According to r2SCAN, sodium gold cadmium sulfide (NaAuCdS₂) (#156) has a crystal density of 5.898 g/cm^3, a mean nearest-neighbour distance of 2.607 Å, a lattice parameter a of 4.185 Å, a lattice parameter c of 7.359 Å and a ⟨dNN⟩ (Au site, 3-fold coordination) of 2.416 Å.
At the r2SCAN level, Ta₃Pd₂Zn intermetallic (#99) shows a crystal density of 14.17 g/cm^3, a mean nearest-neighbour distance of 2.766 Å, a lattice parameter a of 2.833 Å, a lattice parameter c of 11.99 Å and a Ta-site bond distance averaged over the first neighbor shell of 2.994 Å.
At the HSE06 level, LiZnAs (P4/nmm) shows a crystal density of 4.637 g/cm^3, a mean nearest-neighbour distance of 2.581 Å, a lattice parameter a of 4.032 Å, a lattice parameter c of 6.488 Å and a ⟨dNN⟩ (Li site, 9-fold coordination) of 2.951 Å. Experimentally, LiZnAs (zincblende, F-43m) has a density of 4.58 g/cm³.
At the r2SCAN level, nickel tin germanide (NiSnGe) (#216) shows a crystal density of 7.818 g/cm^3, a mean nearest-neighbour distance of 2.584 Å, a lattice parameter a of 5.967 Å and a ⟨dNN⟩ (Sn site, 4-fold coordination) of 2.584 Å.
At the r2SCAN level, strontium hafnium oxide (SrHfO₃) (#74) shows a crystal density of 7.624 g/cm^3, a mean nearest-neighbour distance of 2.165 Å, a lattice parameter a of 5.791 Å, a unit-cell edge length b of 8.136 Å, a lattice parameter c of 5.809 Å and a ⟨dNN⟩ (Hf site, 6-fold coordination) of 2.079 Å. In experiments on SrHfO3 (orthorhombic perovskite, Pnma), the density is 7.6 g/cm³.
According to PBEsol, ZrAu₄Ag intermetallic (#12) has a crystal density of 15.52 g/cm^3, a mean nearest-neighbour distance of 2.867 Å, a lattice parameter a of 4.969 Å, a unit-cell edge length b of 8.653 Å, a lattice parameter c of 4.997 Å and a cell angle beta (conventional cell) of 100.7 °.
According to r2SCAN, cesium thallium indium bromide (CsTlIn₂Br₄) (#10) has a crystal density of 4.637 g/cm^3, a mean nearest-neighbour distance of 3.356 Å, a lattice parameter a of 8.332 Å, a unit-cell edge length b of 4.834 Å, a lattice parameter c of 8.365 Å and a cell angle beta (conventional cell) of 109.6 °.
According to r2SCAN, rubidium scandium indium bromide (Rb₂ScInBr₆) (#148) has a crystal density of 3.661 g/cm^3, a mean nearest-neighbour distance of 2.878 Å, a lattice parameter a of 8.275 Å, a lattice parameter c of 18.59 Å and an average distance between each Br atom and its closest neighbour of 2.661 Å.
At the rev-vdW-DF2 level, SnZnSe2 (R3m) shows a crystal density of 5.162 g/cm^3, a mean nearest-neighbour distance of 2.561 Å, a lattice parameter a of 3.988 Å and a ⟨dNN⟩ (Se site, 3-fold coordination) of 2.561 Å.
At the PBEsol level, ZnTl₂ intermetallic (#140) shows a crystal density of 11.00 g/cm^3, a mean nearest-neighbour distance of 2.938 Å, a lattice parameter a of 7.311 Å, a lattice parameter c of 5.355 Å and a ⟨dNN⟩ (Tl site, 15-fold coordination) of 3.454 Å.
According to PBEsol, rhodium copper arsenide (RhCuAs) (#216) has a crystal density of 8.904 g/cm^3, a mean nearest-neighbour distance of 2.445 Å, a lattice parameter a of 5.647 Å and a ⟨dNN⟩ (Cu site, 4-fold coordination) of 2.445 Å.
According to r2SCAN, Ga₂Al₂AsSb₃ (#8) has a crystal density of 4.785 g/cm^3, a mean nearest-neighbour distance of 2.568 Å, a lattice parameter a of 14.15 Å, a unit-cell edge length b of 4.266 Å, a lattice parameter c of 7.399 Å and a cell angle beta (conventional cell) of 100.1 °.